Calculated properties

## MnP-type NiSi(010) / 4 atomic planes of bcc Mo(110) / MnP-type NiSi(010) junction, layers named in order from the bottom, domain matching 3:13:3 in surface cells, strain within 3.3%, close-packed rows offset in azimuth by 1° then 1° relative to the preceding layer
r2SCAN results
remark: an idealized interface; a lower structure may exist
interlayer spacing (between the lower NiSi and the Mo): 2.16 Å
d<sub>min</sub>(Si–Mo) between the lower NiSi and the Mo layer: 2.47 Å
d<sub>min</sub>(Ni–Mo) between the lower NiSi and the Mo layer: 2.45 Å

## the reaction Ru(acac)3(g) + 3/2 BH3(g) → Ru(s) + 3/2 BH2OC(CH3)(CHC(CH3)(O))(g) + 3/2 Hacac(g), Hacac: acetylacetone (enol), acac: acetylacetonate
RPBE//rev-vdW-DF2 results
remark: this method missed its lab check, putting depositions too far uphill
electronic energy of reaction: -3.83 eV
reaction free energy at 200 °C with each gas at 1 bar: -4.21 eV
reaction free energy at 300 °C with each gas at 1 bar: -4.31 eV
reaction free energy at 400 °C with each gas at 1 bar: -4.40 eV